Simulation summary

* Ir (Fm-3m, no. 225), (7 -1 1) facet, off-cut from (100), not reconstructed: LDA on rescaled PBEsol geometries (remark: not checked against measurements) surface formation energy 3.52 J m-2
* a-Si₃N₄ with an areal density of 4.3 per nm² for NH₂ and 4.3 per nm² for NH, MoCl5 adsorbed on a full inhibitor layer of acetylacetone (enol) (bound by Hacac + NH2* → C5H7O2* + NH3; 3.4 per nm²), less one molecule per cell,, at a gas pressure of 10 Pa, in a 1.16 nm² simulation cell: transition-state theory on rev-vdW-DF2//r2SCAN+rVV10 (remark: not checked against measurements; one patch of a glass that a learned potential made; the slab has a lower form; with estimated vibrations) lg θeq for molecular adsorption at 400 °C, with no reactions considered -5.1
* the gas-phase reaction GeCl3(NCO) → GeCl3 + NCO: a collision-limit estimate on ωB97M-V//PBE0-D3(BJ) (remark: not checked against measurements) log10 of the upper-bound first-order rate constant (s⁻¹) in the high-pressure limit at 200 °C -22.9, log10 of the upper-bound first-order rate constant (s⁻¹) in the high-pressure limit at 300 °C -15.7, log10 of the upper-bound first-order rate constant (s⁻¹) in the high-pressure limit at 400 °C -10.6
* InGaZnO₄ in a low-density amorphous state at 4.75 g/cm³, O atom (of a hydroxyl; neighbours Zn at 2.11 Å (which has 4 O), In at 2.24 Å (5 O), Zn at 2.25 Å (4 O); H at 0.975 Å; 0.98 Å from the defect) at interstitial H (charge +1; as a hydroxyl; nearest metals Zn at 2.4 Å, Zn at 2.4 Å, Ga at 2.7 Å, In at 2.9 Å and Zn at 3.4 Å), 1 eV smearing, energy calibration from the experimental ZnO peak position: LAK with a full core hole on r2SCAN geometries (remark: not checked against measurements; a learned potential made the glass) O K-edge XAS peak cross-section (1st of 3 peaks) 1.29 Mb, O K-edge absorption cross section at the 2nd of 3 peaks 0.94 Mb, absolute height of the 3rd of 3 oxygen K-edge absorption peaks 0.66 Mb
* Rh (Fm-3m), free-standing 0.66 nm thick (111) film, 3 atomic layers, with 8 N atoms/nm² adsorbed in an ordered layer on the top face, 300 K, current along [1-21]: PBEsol on rescaled r2SCAN geometries (remark: not checked against measurements; functionals differ widely on its moments) ballistic conductance per unit width at E − EF = -0.2 eV 12.8 G₀/nm, ballistic conductance per unit width at E − EF = -0.1 eV 12.7 G₀/nm, ballistic conductance per unit width at E − EF = +0.1 eV 11.1 G₀/nm, ballistic conductance per unit width at E − EF = +0.2 eV 11.6 G₀/nm
* Pd/W(110) surface alloy with 0.25 ML Pd in the top layer: r2SCAN+rVV10 (remark: the added element's arrangement is assumed) d-band centre of top-layer Pd with respect to EF -2.87 eV, d-band centre of top-layer W with respect to EF -0.05 eV
* Si-I, Se on a lattice site, minimum-energy configuration at every charge state: DD-r2SCAN diagonal component of the isotropic elastic dipole tensor, P11 = P22 = P33 (charge state 0, positive for lattice expansion) 2.6 eV
* NO on H-terminated Si₀.₅Ge₀.₅(100)-(2×1), with one H per dimer atom, coverage 0.82 × 10¹⁴ cm⁻², molecular state: ωB97M-V//r2SCAN+rVV10 (remark: not checked against measurements; one random arrangement of the alloy; at best metastable, as a reacted form is lower in r2SCAN+rVV10) electronic adsorption energy ΔE_ads, exothermic negative -0.13 eV